Simulation summary

Formula  Symmetry  Case  Theory  Remark  Result
two-step (AB) thermal ALD of Mo on single-crystal Mo(110), A = MoI4, B = CH3CH(CH3)OH  -  doses: 10 Pa for 2 s then 100 Pa for 10 s, with 5 s purges  a mean-field microkinetic model on rev-vdW-DF2 (worse than guessing on published processes)  this model missed its lab check; by-products leave only because the model's crowding weakens their binding; unlimited, CVD-like growth from an endless supply of gas  net growth per cycle (GPC) of Mo at 300 °C 2.1 atoms/nm²
HfZrO4  Pc, monoclinic  Ti on the Hf site (Ti_Hf), polar orthorhombic phase, Hf and Zr in alternate (001) planes, charge -2, spin 1, about C1 symmetry, nucleus: Hf with 7 O at 2.06 to 2.29 Å, 3.53 Å from the atom with the most spin  HSE06  -  atomic spin population (Voronoi partitioning) 0.002 electrons; N_d↑ − N_d↓ in the atom's PAW sphere 0.002 electrons
aqueous [Ru(C5H7O2)(H2O)4]⁺  -  octahedral, singlet, ligand bound by 2 carbonyl O; ligand, in any protonation state: acetylacetonate  B3LYP-D4/C-PCM with no outer waters  a structure keeps a stray imaginary mode  highest harmonic vibrational frequency 3808 cm⁻¹
gas-phase reaction Ta(OEt)5 → Ta(OEt)4 + OEt  -  -  PBE0-D3(BJ)  -  initial-state Ta-O bond length for the ligand that is lost 1.917 Å; total Mayer-Wiberg bond order to the leaving ligand 0.89; relaxed force constant of the breaking bond 325 N/m; QTAIM charge of the leaving ligand in the reactant -0.61 e; vertical bond dissociation energy, electronic energy only 528 kJ/mol
non-crystalline In–Ga–Zn oxide with [In]:[Ga]:[Zn] = 3:1:2  -  Zn atom (neighbours O at 1.88, 1.98 and 2.04 Å; nearest metal In at 2.95 Å; 2.06 Å from the defect) at an O vacancy (charge +1; the missing O was bonded to 1 In, 1 Ga and 2 Zn; nearest metals Ga at 2.0 Å, Zn at 2.1 Å, Zn at 2.3 Å, In at 2.6 Å and Ga at 3.3 Å)  HSE06 on r2SCAN geometries  a learned potential made the glass; this form is never the stable one in HSE06  local s spin magnetization inside the PAW sphere 0.042 electrons; p-electron spin moment of the atom within its PAW sphere 0.042 electrons; atomic d spin population ρ_d within the PAW radius 0.002 electrons
MoSi2-type Ti2Pd  I4/mmm, tetragonal  at the r2SCAN equilibrium geometry  HSE06 + Boltzmann transport with a constant mean free path  not checked against measurements  transverse Lorentz-force magnetoresistance Δρ/ρ (mean over three axes, B × MFP = 100 T nm) 0.55 %; transverse Lorentz-force magnetoresistance Δρ/ρ (mean over three axes, B × MFP = 1000 T nm) 19 %; ordinary (orbital) longitudinal magnetoresistance averaged over three axes at a field–mean-free-path product of 100 T nm 0.29 %; ordinary (orbital) longitudinal magnetoresistance averaged over three axes at a field–mean-free-path product of 1000 T nm 9.1 %
lone Mn atom on a substrate-free pristine 1H-MoTe2 single layer  -  adsorption minimum, periodically repeated 63-atom sheet  r2SCAN+rVV10  -  highest occupied eigenvalue aligned to the electrostatic vacuum potential on the atom's side -3.95 eV; lowest unoccupied eigenvalue aligned to the electrostatic vacuum potential on the atom's side -3.79 eV
the reaction Al(CH3)2F* → Al(CH3)2* + F* on Ru(0001)  -  -  rev-vdW-DF2  this method missed its lab check; only an estimate, as no saddle converged; a reactant or product has no intact minimum  E_a,app (from the gas-phase reactant) -0.72 eV